Simulation summary

| Compound | Symmetry | Functional | Result |
|---|---|---|---|
| ZnCoSi2O6 | C2/c | r2SCAN+U shifted to the HSE06 gap | index of refraction at 589 nm along a principal axis tilted 9° from a 1.73; RI at 589 nm (along b) 1.74; refractive index at 589 nm for light polarized nearly perpendicular to the ab plane 1.78 |
| BaPdZn | P2<sub>1</sub>3 | r2SCAN | absorptive part of the interband relative permittivity at 3 eV 7.3; absorptive part of the interband relative permittivity at 5 eV 3.7 |